At the GGA-PBEsol level, the (110) surface plane of Y5InAl4 (P4/mmm) (t_film = 10.1 Å) shows a work function φ of 3.38 eV.
According to BLYP, the (100) surface of FeCoHfSi2 (I-4m2) (7.5 Å film) has a work function φ of 3.99 eV.
According to r²SCAN+SOC, the (11-20) surface plane of BaPd2Au (R-3m) (t_film = 11.6 Å) has a work function φ of 3.57 eV.
At the HISS level, the (010) surface plane of Ba3Pd2Cu2 (C2/m) (t_film = 10.9 Å) shows a work function φ of 2.56 eV.